{"formula": "iodine loss from adsorbed SiF3I (SiF3I* → SiF3* + I*) on the Ni/Si-terminated NiSi(010) slab with bulk axes b < a < c", "xc": "r2SCAN+rVV10//rev-vdW-DF2", "remark": "not checked against measurements", "reaction energy at infinite separation of the adsorbed species [eV]": -1.47}
{"formula": "bare Mo(110)", "case": "reaction IMe → C5H7N2* + H* (by C-H scission; IMe = 1,3-dimethylimidazol-2-ylidene), 1.12 nm² cell", "xc": "RPBE//r2SCAN+rVV10", "remark": "not checked against measurements", "energy of the adsorbed products relative to the separated reactants, with surface annealing [eV]": -1.71}